| Compound | System | Theory | Remark | V_rel (q = +1, E_F = VBM) [Å³] | Ω_rel for q = +1 with E_F at the conduction-band minimum [Å³] | Biaxial strain coefficient of the defect formation energy ((001) plane, tensile positive), lowest value over all orientations, charge state +1, Fermi energy at the valence-band edge [meV/%] | Biaxial strain coefficient of the defect formation energy ((001) plane, tensile positive), highest value over all orientations, charge state +1, Fermi energy at the valence-band edge [meV/%] | Lowest slope of formation energy vs. tensile strain among defect orientations, uniaxial stress along [110], charge +1, Fermi level at the valence band maximum [meV/%] | Maximum strain derivative of the defect formation energy over orientations, uniaxial tension along [110], charge state +1, Fermi level at the VBM [meV/%] |
|---|---|---|---|---|---|---|---|---|---|
| c-silicon | substitutional Cl impurity (Cl_Si), ground-state structure at each charge state q | DD-r2SCAN | the spin is unsure | 11.0 | 8.2 | -114 | -29 | -53 | 12 |